First-principles data

We ran r2SCAN+D3(BJ) on Bi<sub>16</sub>ClSe<sub>11</sub> in R3m, No. 160 and found that its theoretical energy gap between occupied and unoccupied states is 0.000 eV. When a Pb-for-Sn substitution in AsAuSn in P3m1, No. 156 (substituted fraction x = 1/9) is calculated with r2SCAN meta-GGA, the substitution energy is 0.20 eV. When MgPt<sub>2</sub>Si<sub>2</sub>Sr(11-20) surface in P-3m1, No. 164 (8.5 Å thick film) is calculated with DFT (PBEsol), the surface formation energy is 1.16 J/m². We ran r2SCAN meta-GGA on Fe<sub>2</sub>LaSi in R3m, No. 160 (remark: doubtful: it includes the strain energy of another functional's geometry) and found that its formation enthalpy is -0.22 eV per atom. We ran r2SCAN+D3(BJ)-ATM on AgZnZr<sub>4</sub>(110) surface in P4/mmm, No. 123 (9.2 Å thick film) and found that its density of states within about 0.2 eV of the Fermi energy is 1.084 states/eV per atom. When Cr substituting for Fe in ScFeIn5 in Pmmm (1 in 4) is calculated with HSE06 hybrid DFT, the density of states within about 0.4 eV of the Fermi energy is 0.343 states/eV per atom, the spin polarization P close to the Fermi level is -5.44 %, the net spin magnetization integrated over the cell is 1.665 μ_B and the largest local spin magnetic moment μ<sub>spin</sub> is 3.938 μ_B. We ran r2SCAN meta-GGA on Cu<sub>2</sub>Sn<sub>3</sub>(0001) surface in R-3c, No. 167 (7.9 Å thick film) and found that its E<sub>vac</sub> − E<sub>F</sub> is 3.97 eV. When CGaHf<sub>2</sub>(11-20) surface in P6<sub>3</sub>/mmc, No. 194 (4.9 Å thick film) is calculated with r2SCAN meta-GGA, the surface formation energy is 2.40 J/m². When a Ge-for-Si substitution (next to 3 Ni and 6 Ti) in NiSiTi in P-62m, No. 189 (substituted fraction x = 1/9) is calculated with BEEF-vdW, the density of states within about 0.4 eV of the Fermi energy is 0.704 states/eV per atom. We ran BLYP on Cs<sub>2</sub>Ga<sub>3</sub>(101) surface in I4/mmm, No. 139 (17.3 Å thick film) and found that its theoretical band gap E<sub>g</sub> is 0.00 eV. We ran r2SCAN meta-GGA on CoSiY(100) surface in P4/nmm, No. 129 (7.8 Å thick film) and found that its surface formation energy is 1.68 J/m². When Al<sub>2</sub>In<sub>2</sub>NP<sub>3</sub>(11-20) surface in P3m1, No. 156 (9.6 Å thick film) is calculated with DFT (PBEsol), the CBM depth below vacuum is 4.46 eV.